First-principles data

β-Si₃N₄(0001) covered with NH₂ (6.0 nm⁻²) and NH (6.0 nm⁻²), band of the symmetric N-H stretch of weakly hydrogen-bonded NH2 bonded to Hf and Si (one mode per cell) at the reacting site before the step N-H* + N-HfCl3* → (N)2HfCl2* + HCl (earlier: HfCl4 binds at N-H and loses Cl as HCl), 1.5 nm² surface cell by r2SCAN+rVV10 (remark: such values missed their lab check in r2SCAN+rVV10; rough for a hydrogen-bonded group) → anharmonic wavenumber (Morse estimate) 3295 cm-1
AlCl₃* → AlCl₂* + Cl* on I-precovered Al/Sc-terminated Al₃Sc(111) (5.2 I/nm²), supercell area of 1.16 nm² by harmonic transition-state theory on optB88-vdW//rev-vdW-DF2 (remark: the same calculation in rev-vdW-DF2 missed its lab check on clean surfaces' barriers; the saddle has no imaginary mode on a rigid slab; the layer rearranges into a higher form than its reference, and a lower one may exist; any barrier to entering the layer is left out; may be too fast, as any rise to the separated fragments isn't counted) → log10 of the reaction probability per collision from the gas (300 °C, if the layer doesn't block it) 0.0
gaseous Te(OiPr)2, name: diisopropoxotellurium by binary-encounter-Bethe (BEB) theory on G0W0 levels//ωB97X-D3(BJ) (remark: this method missed its lab check) → peak total electron-impact ionization cross section 26.3 Å²
ZrSiO4 (I41/amd), Cr on Si's site by r²SCAN → local moment on the Cr atom (charge 0, in its PAW sphere) 1.70 μB, local moment on the Cr atom (charge -1, in its PAW sphere) 2.50 μB, local moment on the Cr atom (charge -2, in its PAW sphere) 3.07 μB
bare Ir(111) slab, Cl atom (bonded to W; Cl-W 2.35 Å) of intact adsorbed WCl6, areal coverage of 0.98 per square nanometer by RPBE ΔSCF on r2SCAN+rVV10 geometries (remark: its lab check passed, but had no case like this; at best metastable, as a reacted form is lower; a charge-transfer final state, so the main line may lie higher) → core-level Cl 2p3/2 binding energy (from the Fermi level, calibrated to one measured line) 197.48 eV
the reaction MoO2Br2* → MoO2Br* + Br* on Si-terminated tetragonal MoSi2(112) precovered with 5.6 I per nm², 1.24 nm² cell by RPBE//rev-vdW-DF2 (remark: the surface itself rearranges; the layer rearranges into a higher form than its reference, and a lower one may exist; the search may have missed a lower arrangement of the layer) → energy of the transition state relative to the gas-phase reactant 1.68 eV, energy of the transition state less that on the clean surface, both relative to the gas 3.00 eV
the reaction SiH2I* → SiH2* + I* on Si-terminated Mo5Si3(110) by RPBE//rev-vdW-DF2 (remark: not checked against measurements) → reaction energy (each species adsorbed separately) -0.30 eV
amorphous In-Ga-Zn oxide (In:Ga:Zn = 2:3:1), Ga atom (with a share of the trapped electrons; neighbours O at 1.85, 1.90 and 1.93 Å; nearest metal Ga at 2.44 Å; 1.69 Å from the defect) at an O vacancy (charge 0; the missing O was bonded to 1 In and 2 Ga; nearest metals Ga at 1.7 Å, Ga at 1.8 Å, In at 2.6 Å, In at 3.2 Å and Zn at 3.5 Å) by LAK ΔSCF on r2SCAN geometries (remark: not checked against measurements; a learned potential made the glass) → core-level Ga 2p binding-energy shift (relative to its element's mean in the defect-free film) -0.14 eV
A-type lanthanum(III) oxide, Zr–O defect pair (Zr_La–Oᵢ), charge +2, spin 1/2, about C1 symmetry, nucleus: Zr with 6 O at 2.05 to 2.33 Å, part of the defect, 2.33 Å from the atom with the most spin by HSE06 (remark: the isotropic part is numerically unsure by about 3 MHz; the isotropic part lacks core polarization) → isotropic ⁹¹Zr hyperfine coupling a 8.80 MHz
α-AlF₃ (112̄0) surface, reaction Al* + 3 F* + 3 Zn(C2H5)2(g) → Al vacancy + Al(C2H5)3(g) + 3 ZnF(C2H5)(g) at a top Al atom (originally bonded to 5 F), 1.39 nm² supercell by RPBE//r2SCAN+rVV10 (remark: r2SCAN+rVV10 missed its lab check on which materials etch) → overall reaction energy per atom removed 4.38 eV
bare Ru(0001), surface Ru atom (bonded to 9 Ru, and to Cl of the adsorbate; level with the adsorbate-free surface's top heavy atom; one of 2 alike) beside intact adsorbed PCl3, coverage 0.99 per nm² by r2SCAN+rVV10 (remark: at best metastable, as a reacted form is lower) → shortest bond length Ru-Ru 2.58 Å, longest bond length Ru-Ru 2.80 Å, bond length Ru-Cl (to the adsorbate) 2.51 Å
amorphous InGaO_x (In/Ga = 2/1), In atom (with a share of the trapped electrons; neighbours O at 2.09, 2.15, 2.21 and 2.22 Å; nearest metal Ga at 2.62 Å; 3.38 Å from the defect) at an O vacancy holding one H (charge -1; as H on metal; the missing O was bonded to 2 In and 1 Ga; nearest metals In at 1.9 Å, In at 2.0 Å, Ga at 2.8 Å, In at 3.4 Å and In at 3.4 Å) by HSE06 ΔSCF on r2SCAN geometries (remark: not checked against measurements; a learned potential made the glass; it may ionize in a larger cell; metals trap two of the electrons, and in HSE06 such forms are almost never as stable as charge +1; includes a lasting rearrangement of the glass; without the cell's charged background, about 0.2 eV higher per unit of positive charge) → core-level In 3d binding-energy shift (relative to its element's mean in the defect-free film) -0.75 eV